DFT results

## KGdHfO4 in Cmcm
hybrid DFT (HSE06) results
calculated E_gap: 5.3 eV